Computed values

With r2SCAN on HSE06 geometries, we obtain for the complex formed by a F-on-O substitution and a Ta-on-Hf substitution in HfZrO₄ (Pc, #7) (polar orthorhombic phase, Hf and Zr in alternate (001) planes, charge -1, spin 1/2, on the O site with 2 Hf and 2 Zr at a mean 2.19 Å, about C1 symmetry, nucleus: O with 1 Hf at 2.09 Å, 1 Ta at 2.09 Å and 1 Zr at 2.13 Å, 2.09 Å from the atom with the most spin) (remark: this charge is never the stable one) a nuclear quadrupole coupling constant of ¹⁷O of 2.39 MHz and a Voronoi spin population of the atom of 0.066 electrons.
Calculations on the product-side complex on the gas-phase ligand-exchange pathway from MoO₂F₂ + TiCl₄ to MoO₂ClF + TiCl₃F (singlet) with r2SCAN-D4//ωB97X-D3(BJ) (remark: not checked against measurements) yield a relative enthalpy ΔH at 298 K (isolated reactants taken as zero) of -41.1 kJ mol⁻¹.
With ωB97M-V//ωB97X-D3(BJ), we obtain for the gas-phase ligand exchange Rh(hfac)(CO)2 + Zn(C2H5)2 → Rh(C2H5)(CO)2 + Zn(C2H5)(hfac) (hfac: hexafluoroacetylacetonate) (remark: not checked against measurements) a ΔH_rxn at 298 K of -3.2 kJ mol⁻¹, a reaction Gibbs free energy (T = 100 °C, p = 1 bar) of -5.4 kJ mol⁻¹, a reaction Gibbs free energy (T = 200 °C, p = 1 bar) of -6.1 kJ mol⁻¹, a reaction Gibbs free energy (T = 300 °C, p = 1 bar) of -6.8 kJ mol⁻¹ and a reaction Gibbs free energy (T = 400 °C, p = 1 bar) of -7.5 kJ mol⁻¹.
Calculations on Al(EtCp) adsorbed on Al/Ru-terminated RuAl(110) with r2SCAN+rVV10//rev-vdW-DF2 (remark: the same calculation in rev-vdW-DF2 missed its lab check; the slab's lower magnetic state isn't used) yield a chemisorption or physisorption energy (negative if bound) of -3.75 eV and a ΔEf (vs. Al(s), CH₄(g), H₂(g)) of 5.29 eV.
With rev-vdW-DF2, we obtain for the reaction SiH2Cl2* → SiHCl2* + H* on Si-terminated TaSi2(10-12) precovered with 3.9 N(CH3)2 per nm² (1.53 nm² cell) (remark: not checked against measurements; an adsorbed state may be short-lived; it may split as it lands; the layer rearranges into a higher form than its reference, and a lower one may exist; the surface itself rearranges) a reaction energy with each species adsorbed separately of -0.18 eV.
With HSE06, we obtain for Pb_Te in free-standing monolayer 2H-MoTe₂ (remark: such sites, shapes and spins missed their lab check) a total spin magnetisation (q = +1) of 1 μ_B, a shortest Pb–Mo bond length, charge state +1 of 3.09 Å, a Pb Bader charge, charge state +1 of 0.44 e, a total spin magnetisation (q = 0) of 2 μ_B, a shortest Pb–Mo bond length, charge state 0 of 3.06 Å and a Pb Bader charge, charge state 0 of 0.34 e.
With DD-PBE0 on r2SCAN geometries, we obtain for amorphous Zr₂Al₂O₇ with one added W atom (charge 0, mean over cells) (remark: not checked against measurements; a learned potential made the glass; an electronic state is unsure; a lower path may be missing) an effective migration barrier over 10 Å, measured from the lowest site of 3.56 eV.
With DD-r2SCAN, we obtain for the complex formed by a S-on-O substitution and an O-site vacancy in monoclinic Ga₂O₃ (in the lowest form on its migration path) (remark: a rival form or path lies close; not checked against measurements) a lowest eigenvalue of the elastic dipole tensor in charge state 0 (positive for lattice expansion) of 1.9 eV, a second-largest principal component of the elastic dipole tensor for charge state 0 (positive if the defect expands the lattice) of 8.1 eV and a P1 in the 0 charge state (elastic dipole principal values ordered P1 ≥ P2 ≥ P3, positive for dilatation of the crystal) of 15.8 eV.
With LC-ωPBE-D3(BJ)/SMD//B3LYP-D4, we obtain for the Si-N cleavage reaction in silicon nitride wet etching by aqueous H₂F₃⁻ (model cluster Si(NHSiH₃)(NH₂)₂-NHSiH₃) (3 further explicit waters, etchant at 1 mol/L, associative path) (remark: this method missed its lab check) a G(reactant complex) − G(separated reactants) at 25 °C of 0.8 kJ mol⁻¹, a Gibbs free energy change at 25 °C from the separated reactants to transition state 1 (Si-F bond-forming step) of 28.4 kJ mol⁻¹, a G(first intermediate, adduct) − G(separated reactants) at 25 °C of -36.5 kJ mol⁻¹, a ΔG(TS2, 2 H transfers) vs. separated reactants at 25 °C of -25.3 kJ mol⁻¹, a Gibbs energy ΔG of the 2nd intermediate (addition complex) relative to the infinitely separated reactants at 25 °C of -53.0 kJ mol⁻¹ and a free-energy change at 25 °C on going from the isolated reactants to the third transition state (formation of the Si-F bond) of -10.6 kJ mol⁻¹.
Calculations on the aqueous [Ga(C₆H₆NO₆)(H₂O)₂] complex (octahedral, singlet, ligand bound by 1 amine N and 3 carboxyl O; ligand, in any protonation state: nitrilotriacetate) with B3LYP-D4/C-PCM with no outer waters yield a maximum harmonic vibrational wavenumber of 3808 cm-1.
Calculations on an O atom (bonded to 1 In, 2 Ga and 1 Zn; 3.04 Å from the defect) at an O vacancy holding one H (charge +1; as H on metal; the missing O was bonded to 1 In, 1 Ga and 2 Zn; nearest metals Zn at 1.9 Å, Zn at 2.0 Å, Ga at 2.1 Å, In at 2.4 Å and In at 3.3 Å) in amorphous indium gallium zinc oxide with an atomic ratio of In:Ga:Zn = 2:3:1 with r2SCAN (remark: such values missed their lab check; a learned potential made the glass) yield a ¹⁷O QCC (C_Q) of 2.69 MHz and an asymmetry parameter of the nuclear quadrupole interaction of 0.71.
With HSE06 (relaxed in HSE06), we obtain for amorphous indium gallium tin oxide (In:Ga:Sn = 4:1:1 in atomic ratio) with interstitial hydrogen (155-atom sample no. 3, Fermi level at the conduction band minimum, against ½H2) (remark: a learned potential made the glass; the activation energy is too high, to judge by measurements on In-Ga-Zn oxides; the highest saddle's energy is only estimated) a sum of the lowest formation energy and the long-range migration barrier, charge +1 of -0.14 eV.